First-principles data

Li$_{2}$Sb in P$\bar{6}$2c by r²SCAN -> ΔH$_{f}$ -0.7 eV per atom
LuZnPS in P63mc by HSE06 -> calculated minimum vertical gap between the valence and conduction bands 3.17 eV
tetragonal CsPb$_{2}$Br$_{5}$ by PBE -> average volume per atom 37 Å³/atom
Cs$_{2}$MnPdCl$_{6}$ in R$\bar{3}$m by r2SCAN+U+rVV10 -> average volume per atom 26 Å³/atom
Au3Cd in Pm-3m by r²SCAN -> net spin moment 0.0 μ_B/atom
AgTaS$_{3}$ in Cmcm by r2SCAN+rVV10 -> ρ$_{calc}$ 6.97 g/cm3, energy relative to competing phases -29 meV/atom, crystal binding energy relative to isolated atoms 4.96 eV per atom; vs observed: AgTaS3 (phase not stated): density = 6.82 g/cm³ (orthorhombic, layered)
Li$_{3}$P$_{7}$ in R3c by r²SCAN -> ρ$_{calc}$ 1.68 g/cm3, energy relative to competing phases 43 meV/atom, crystal binding energy relative to isolated atoms 3.24 eV per atom
BeSiN$_{2}$ in Pca2$_{1}$ by r²SCAN -> ΔH$_{f}$ -1.4 eV per atom
LiScO$_{2}$ in I4$_{1}$/amd by r2SCANh -> calculated minimum vertical gap between the valence and conduction bands 5.51 eV, ρ$_{calc}$ 3.46 g/cm3, energy relative to competing phases -68 meV/atom
Ga$_{2}$Al$_{4}$O$_{9}$ in P$\bar{3}$c1 by r²SCAN -> energy relative to competing phases 20 meV/atom, crystal binding energy relative to isolated atoms 5.92 eV per atom
Mg$_{5}$Fe$_{6}$O$_{11}$ in C2 by r2SCAN+U -> ΔH$_{f}$ -2.2 eV per atom
RbCuThS$_{3}$ in Pnma by r²SCAN -> net spin moment 0.0 μ_B/atom